crystal; space group; case; method; remark; result
2H-NbS2; P63/mmc, hexagonal; applied [1-100]–[0001] shear of +6.75%; LAK; -; density of states within about 0.2 eV of the Fermi energy 0.895 states/eV per atom
Mg2AuAg; Fm-3m, cubic; -; DFT-LDA; -; "density of states within about 0.2 eV of the Fermi energy 0.261 states/eV per atom; average electron speed at the Fermi level 12.94 10⁵ m/s"
Mo3Rh2Cu3; Amm2, orthorhombic; -; r²SCAN-L; -; density of states within about 0.2 eV of the Fermi energy 1.063 states/eV per atom
hR24-WB3; -; -; rSCAN; -; density of states within about 0.2 eV of the Fermi energy 0.098 states/eV per atom
CGe; I212121; -; r2SCAN meta-GGA; -; density of states within about 0.2 eV of the Fermi energy 0.023 states/eV per atom
LaRh2B2P; I4/mmm, tetragonal; -; HSE06 hybrid DFT; -; "density of states within about 0.2 eV of the Fermi energy 0.057 states/eV per atom; G_VRH 43.54 GPa; Young's modulus (Voigt–Reuss–Hill average) 119.3 GPa; elastic constant C11 298.8 GPa; elastic constant C12 154.9 GPa; elastic constant C13 80.72 GPa"
SrPtTe; I41md, tetragonal; -; r²SCAN+SOC; -; density of states within about 0.2 eV of the Fermi energy 0.190 states/eV per atom
Cr7Ge; Pm-3, cubic; -; DFT (PBEsol); -; density of states within about 0.2 eV of the Fermi energy 0.906 states/eV per atom
SrHgIn2Ge; I4mm, tetragonal; (110) in-plane biaxial strain of -2.4%, no out-of-plane cell relaxation; HSE06 hybrid DFT; -; "density of states within about 0.2 eV of the Fermi energy 0.228 states/eV per atom; energy relative to the unstrained structure 10.14 meV/atom; avg. in-plane stress (+ = tension) -2.599 GPa"
TaMoW3; I4mm, tetragonal; -; rev-vdW-DF2; -; density of states within about 0.2 eV of the Fermi energy 0.342 states/eV per atom
LaTiCu2Ga; I-4m2; -; DFT (PBEsol); -; "density of states within about 0.2 eV of the Fermi energy 0.845 states/eV per atom; G_VRH 30.78 GPa; Young's modulus (Voigt–Reuss–Hill average) 83.46 GPa; elastic constant C11 127.2 GPa; elastic constant C12 84.60 GPa; elastic constant C13 82.23 GPa"
kotulskite (PdTe); P63/mmc; -2.4% biaxial strain in the (10-10) plane; r2SCAN meta-GGA; -; "density of states within about 0.2 eV of the Fermi energy 0.484 states/eV per atom; average electron speed at the Fermi level 5.864 10⁵ m/s; direction-averaged Drude plasma frequency 5.614 eV; ρ × λ (directional average) 12.42 10⁻¹⁶ Ω m²; energy relative to the unstrained structure 8.117 meV/atom; avg. in-plane stress (+ = tension) -2.638 GPa"
LuScZnIn; I4/mmm, tetragonal; -3% (110) biaxial strain; SG4; -; "density of states within about 0.2 eV of the Fermi energy 0.705 states/eV per atom; energy relative to the unstrained structure 9.814 meV/atom; avg. in-plane stress (+ = tension) -2.401 GPa"
Zr6C2N; P-31m; -; rMS-RPBEl; -; density of states within about 0.2 eV of the Fermi energy 0.899 states/eV per atom
IrRhCdPb; F-43m, cubic; -; r2SCAN meta-GGA; -; "density of states within about 0.2 eV of the Fermi energy 0.657 states/eV per atom; average electron speed at the Fermi level 3.626 10⁵ m/s"
A15 Nb3Au; -; -; r²SCAN+SOC; -; density of states within about 0.2 eV of the Fermi energy 1.390 states/eV per atom
Zr2AlC; P63/mmc; on the lattice of Ta2AlC; r²SCAN+SOC; -; density of states within about 0.2 eV of the Fermi energy 0.546 states/eV per atom
NaCa3Zn2; P4mm, tetragonal; -; r2SCAN meta-GGA; -; density of states within about 0.2 eV of the Fermi energy 0.655 states/eV per atom
Ba2NiHg; R3m, rhombohedral; lattice parameters set to Ba2NiZn values; r2SCAN meta-GGA; -; "density of states within about 0.2 eV of the Fermi energy 0.884 states/eV per atom; average electron speed at the Fermi level 2.823 10⁵ m/s"
BaMgZn2; Amm2; -; r2SCAN meta-GGA; -; "density of states within about 0.2 eV of the Fermi energy 0.613 states/eV per atom; average electron speed at the Fermi level 5.102 10⁵ m/s; direction-averaged Drude plasma frequency 4.347 eV; ρ × λ (directional average) 15.67 10⁻¹⁶ Ω m²"
IrCuAl2; P63mc, hexagonal; -; TM; -; density of states within about 0.2 eV of the Fermi energy 0.408 states/eV per atom
In4SSe; C2/m, monoclinic; -; vdW-DF-cx; -; density of states within about 0.2 eV of the Fermi energy 0.286 states/eV per atom
SbRh3; Pm-3m; -1.2% biaxial strain in the (001) plane; HSE06 hybrid DFT; -; "density of states within about 0.2 eV of the Fermi energy 0.252 states/eV per atom; average electron speed at the Fermi level 5.057 10⁵ m/s; energy relative to the unstrained structure 5.652 meV/atom; avg. in-plane stress (+ = tension) -5.156 GPa"
Sr2RuGa; R3m, rhombohedral; P = 4.5 GPa; DFT-LDA; doubtful: it relaxed to a cell whose proportions differ from the given one's by over 8%; "density of states within about 0.2 eV of the Fermi energy 0.866 states/eV per atom; average electron speed at the Fermi level 2.747 10⁵ m/s"